{"compound": "Ta2N", "space_group": "P-3m1", "system": "random substitution of nitrogen by chlorine, concentration 18% on the nitrogen sublattice, 6.1 per 100 sites overall", "method": "PBEsol", "remark": "many defects may have changed form on relaxing; not fully relaxed", "minimum Cl–Cl nearest-neighbor distance [Å]": 2.66, "closest Cl···N contact [Å]": 2.70, "closest Cl···Ta contact [Å]": 2.36, "minimum N–N nearest-neighbor distance [Å]": 2.96, "closest N···Ta contact [Å]": 2.08, "minimum Ta–Ta nearest-neighbor distance [Å]": 2.55}
{"compound": "W2N", "space_group": "I4_1/amd", "system": "random substitution of nitrogen by chlorine, concentration 9% on the nitrogen sublattice, 3.1 per 100 sites overall", "method": "PBEsol", "remark": "a cell changed shape, which a film might not allow", "minimum Cl–Cl nearest-neighbor distance [Å]": 2.62, "closest Cl···N contact [Å]": 2.55, "closest Cl···W contact [Å]": 2.22, "minimum N–N nearest-neighbor distance [Å]": 2.62, "closest N···W contact [Å]": 1.98, "minimum W–W nearest-neighbor distance [Å]": 2.51}
{"compound": "WC", "space_group": "P-6m2", "system": "random substitution of carbon by chlorine, concentration 6% on the carbon sublattice, 2.9 per 100 sites overall", "method": "PBEsol", "minimum Cl–Cl nearest-neighbor distance [Å]": 4.14, "closest Cl···C contact [Å]": 2.79, "closest Cl···W contact [Å]": 2.27, "minimum C–C nearest-neighbor distance [Å]": 2.80, "closest C···W contact [Å]": 2.13, "minimum W–W nearest-neighbor distance [Å]": 2.74}